Calculations on AlH3(N(CH3)3) adsorbed on Al/Sc-terminated Al3Sc(111) precovered with 6.9 Cl per nm² (slab area 1.16 × 10⁻¹⁴ cm² per cell) with rev-vdW-DF2 (remark: an adsorbed state may be short-lived; it may split as it lands) yield a q_Bader(ads) of -0.17 e, a work function change upon adsorption, ΔΦ of -1.28 eV and a highest harmonic vibrational frequency of the adsorbate of 3066 1/cm.
With r²SCAN+rVV10, we obtain for NiCp2 adsorbed on Ir(111), with a quarter layer of O in fcc hollows (2×2) (non-dissociative adsorption, θ = 0.98 nm⁻²) (remark: partly dissociated, with a bond stretched by over 18%) a total Bader charge summed over the adsorbate atoms, net of nuclear charge of 0.44 e, an adsorption-induced work function change of -1.59 eV and an unsigned net spin moment of the adsorbate by Hirshfeld population analysis of 1.06 Bohr magnetons.
Calculations on MoH2Cp adsorbed on Si-terminated Mo3Si(110) with rev-vdW-DF2 yield a q_Bader(ads) of -0.04 e, a Δφ on adsorption at 1.35 nm² per adsorbate of -0.62 eV and a highest harmonic vibrational frequency of the adsorbate of 3163 1/cm.
With r²SCAN+rVV10, we obtain for AlMe2(OiPr) adsorbed on Si(100)-(2×1), with one H on each dimer atom (non-dissociative adsorption, θ = 0.85 nm⁻²) (remark: at best metastable, as a reacted form is lower in r2SCAN+rVV10) a total Bader charge summed over the adsorbate atoms, net of nuclear charge of 0.00 e and a vacuum level shift ΔE_vac due to adsorption of 0.25 eV.
Calculations on SiBr2CH3 adsorbed on the Si-terminated HfSi(210) surface (b < c < a) with rev-vdW-DF2 yield a q_Bader(ads) of -0.71 e, a Δφ on adsorption at 1.07 nm² per adsorbate of 0.01 eV and a highest harmonic vibrational frequency of the adsorbate of 3036 1/cm.
With rev-vdW-DF2, we obtain for CH3CH adsorbed on the Si-terminated Mo5Si3(110) surface a q_Bader(ads) of -1.17 e, a Δφ on adsorption at 1.01 nm² per adsorbate of -0.39 eV and a highest harmonic vibrational frequency of the adsorbate of 2993 1/cm.
With rev-vdW-DF2, we obtain for NH3 on Cl-precovered Rh(111) (7.0 Cl/nm²) (slab area 1.01 × 10⁻¹⁴ cm² per cell) a q_Bader(ads) of 0.23 e, a work function change upon adsorption, ΔΦ of -0.08 eV and a highest harmonic vibrational frequency of the adsorbate of 3270 1/cm.
With rev-vdW-DF2, we obtain for Ti(N(CH3)2)Cp(NH) adsorbed on N/Ti-terminated TiN(100) a q_Bader(ads) of -0.38 e, a Δφ on adsorption at 1.34 nm² per adsorbate of -0.09 eV and a highest harmonic vibrational frequency of the adsorbate of 3408 1/cm.
With rev-vdW-DF2, we obtain for W(N(CH3)2) adsorbed on Si-terminated tetragonal WSi2(112) a q_Bader(ads) of 0.24 e, a Δφ on adsorption at 1.24 nm² per adsorbate of -0.81 eV and a highest harmonic vibrational frequency of the adsorbate of 3022 1/cm.
With rev-vdW-DF2, we obtain for C2* on tetragonal MoSi2(110) (Mo/Si termination) a q_Bader(ads) of -1.86 e, a Δφ on adsorption at 1.25 nm² per adsorbate of 0.24 eV and a highest harmonic vibrational frequency of the adsorbate of 1351 1/cm.
With r²SCAN+rVV10, we obtain for tBuNH2 adsorbed on bare W(110) (coverage 0.88 per nm², intact) a total Bader charge summed over the adsorbate atoms, net of nuclear charge of 0.03 e and an adsorption-induced work function change of -1.25 eV.
With rev-vdW-DF2, we obtain for Ti(cyclo[CCHCHCHCH])(CH3)2Cp adsorbed on Si-terminated C49-TiSi2(021) (axes a < c < b) a q_Bader(ads) of -0.76 e, a Δφ on adsorption at 1.9 nm² per adsorbate of -0.40 eV and a highest harmonic vibrational frequency of the adsorbate of 3157 1/cm.
With rev-vdW-DF2, we obtain for NH2 adsorbed on Ru(0001) precovered with 11.8 O per nm² (1.02 nm² cell) a q_Bader(ads) of -0.19 e, a work function change upon adsorption, ΔΦ of -0.57 eV and a highest harmonic vibrational frequency of the adsorbate of 3412 1/cm.
With r²SCAN+rVV10, we obtain for HNMe2 adsorbed on bare α-quartz SiO2(0001), closed by siloxane bridges (non-dissociative adsorption, θ = 0.70 nm⁻²) a total Bader charge summed over the adsorbate atoms, net of nuclear charge of 0.00 e and a vacuum level shift ΔE_vac due to adsorption of 0.14 eV.
Calculations on adsorbed InCl3 on amorphous Al2O3 at an OH coverage of 7.2 groups per nm² (non-dissociative adsorption, θ = 0.90 nm⁻²) with r²SCAN+rVV10 (remark: one small patch, and a learned potential made the glass; the surface is metastable, as it has a lower form; a bond of the surface opens) yield a total Bader charge summed over the adsorbate atoms, net of nuclear charge of -0.20 e and a vacuum level shift ΔE_vac due to adsorption of 1.09 eV.
With r²SCAN+rVV10, we obtain for W(NtBu)2(NMe2)2 adsorbed on bare NiSi(010), in the setting Pnma, whose b is the shortest axis (non-dissociative adsorption, θ = 0.44 nm⁻²) (remark: partly dissociated, with a bond stretched by over 18%; the thin slab distorts; the surface is metastable, as it has a lower form) a total Bader charge summed over the adsorbate atoms, net of nuclear charge of -1.29 e and an adsorption-induced work function change of -1.18 eV.
Calculations on SiCl2CH3 adsorbate on IrSi(011) with Si termination, indexed with axes b < a < c with rev-vdW-DF2 yield a q_Bader(ads) of 0.22 e, a Δφ on adsorption at 1.57 nm² per adsorbate of -0.33 eV and a highest harmonic vibrational frequency of the adsorbate of 3034 1/cm.
With rev-vdW-DF2, we obtain for Mo(CH3C(O)CC(CH3)O)(acac)2 adsorbed on Mo(110) (acac: acetylacetonate) (remark: some starts fell apart, so it may be short-lived) a q_Bader(ads) of -3.96 e, a Δφ on adsorption at 1.75 nm² per adsorbate of -1.08 eV and a highest harmonic vibrational frequency of the adsorbate of 3062 1/cm.
Calculations on TaH2Cp adsorbed on Si-terminated TaSi2(10-12) with rev-vdW-DF2 (remark: the surface itself rearranges) yield a q_Bader(ads) of 0.08 e, a Δφ on adsorption at 1.53 nm² per adsorbate of -0.69 eV and a highest harmonic vibrational frequency of the adsorbate of 3161 1/cm.
Calculations on adsorbed SiN(CH3)2 on the Si-terminated (011) surface of MnP-type RhSi (axis convention b < a < c) with rev-vdW-DF2 yield a q_Bader(ads) of 0.10 e, a Δφ on adsorption at 1.58 nm² per adsorbate of -0.55 eV and a highest harmonic vibrational frequency of the adsorbate of 3009 1/cm.
With r²SCAN+rVV10, we obtain for SF6 on the hydroxylated (0001) surface of hexagonal La2O3 carrying 10.0 OH groups per nm² (non-dissociative adsorption, θ = 0.83 nm⁻²) (remark: one of several forms of this termination; the surface is metastable, as it has a lower form; at best metastable, as a reacted form is lower in r2SCAN+rVV10) a total Bader charge summed over the adsorbate atoms, net of nuclear charge of -0.05 e and a vacuum level shift ΔE_vac due to adsorption of -0.02 eV.
Calculations on Al(CH2CHCH2)(CH3) adsorbed on Al/Ni-terminated NiAl(110) with rev-vdW-DF2 yield a q_Bader(ads) of 0.35 e, a Δφ on adsorption at 0.94 nm² per adsorbate of -0.58 eV and a highest harmonic vibrational frequency of the adsorbate of 3096 1/cm.
With r²SCAN+rVV10, we obtain for fluorine atom adsorbed on the clean (110) facet of InAs (adsorbate loading of 0.64 per nm²) (remark: a self-trapped state could be lower; the gap nearly closes, so it's sensitive to the cell and method) a total Bader charge summed over the adsorbate atoms, net of nuclear charge of -0.85 e, a vacuum level shift ΔE_vac due to adsorption of 0.11 eV and an unsigned net spin moment of the adsorbate by Hirshfeld population analysis of 0.00 Bohr magnetons.
Calculations on RuO4 over fluorinated m-HfO2(001) (7.6 F_br per nm²) (non-dissociative adsorption, θ = 0.95 nm⁻²) with r²SCAN+rVV10 (remark: one of several forms of this termination; the surface is metastable, as it has a lower form) yield a total Bader charge summed over the adsorbate atoms, net of nuclear charge of -0.01 e and a vacuum level shift ΔE_vac due to adsorption of -0.48 eV.
With rev-vdW-DF2, we obtain for atomic H adsorbed on Co/Si-terminated CoSi(100) a q_Bader(ads) of -0.46 e, a Δφ on adsorption at 1.17 nm² per adsorbate of 0.04 eV and a highest harmonic vibrational frequency of the adsorbate of 1392 1/cm.
Calculations on SiCl2CH2CHCH2 adsorbed on the Si-terminated CoSi2(111) surface with rev-vdW-DF2 yield a q_Bader(ads) of -0.66 e, a Δφ on adsorption at 1.12 nm² per adsorbate of -0.20 eV and a highest harmonic vibrational frequency of the adsorbate of 3020 1/cm.
With rev-vdW-DF2, we obtain for Ni(CH3N(CH3)CHCH(CH3)O)(dmap) adsorbed on Si-terminated NiSi2(111) (dmap: 1-dimethylamino-2-propoxide) a q_Bader(ads) of -1.70 e, a Δφ on adsorption at 1.54 nm² per adsorbate of -1.35 eV and a highest harmonic vibrational frequency of the adsorbate of 3062 1/cm.
Calculations on tricarbonyl(2,3-dimethylbutadiene)ruthenium adsorbed on bare θ-TaN(0001), ending in Ta (coverage 1.12 per nm², intact) with r²SCAN+rVV10 (remark: the surface is metastable, as it has a lower form) yield a total Bader charge summed over the adsorbate atoms, net of nuclear charge of -4.36 e and an adsorption-induced work function change of -1.39 eV.
With rev-vdW-DF2, we obtain for Cu(dmap)2 adsorbed on Al-terminated θ-CuAl2(001) precovered with 1.6 dmap per nm² (1.83 nm² cell, dmap: 1-dimethylamino-2-propoxide) (remark: the layer rearranges into a higher form than its reference, and a lower one may exist) a q_Bader(ads) of -2.08 e, a work function change upon adsorption, ΔΦ of 0.37 eV and a highest harmonic vibrational frequency of the adsorbate of 3055 1/cm.
Calculations on RuCp2 adsorbed on bare β-Mo2N(001) (non-dissociative adsorption, θ = 0.69 nm⁻²) with r²SCAN+rVV10 (remark: partly dissociated, with a bond stretched by over 18%; the surface is metastable, as it has a lower form; a bond of the surface opens) yield a total Bader charge summed over the adsorbate atoms, net of nuclear charge of -1.45 e and an adsorption-induced work function change of -0.43 eV.
Calculations on NH3 on the bare Cu2O(111) surface (non-dissociative adsorption, θ = 0.81 nm⁻²) with r²SCAN+rVV10 yield a total Bader charge summed over the adsorbate atoms, net of nuclear charge of 0.16 e and a vacuum level shift ΔE_vac due to adsorption of -0.79 eV.
With rev-vdW-DF2, we obtain for adsorbed CO on Al-terminated RuAl(100) carrying 5.6 pre-adsorbed I per nm² (slab area 1.07 × 10⁻¹⁴ cm² per cell) (remark: the surface itself rearranges) a q_Bader(ads) of -0.54 e, a work function change upon adsorption, ΔΦ of 0.03 eV and a highest harmonic vibrational frequency of the adsorbate of 1865 1/cm.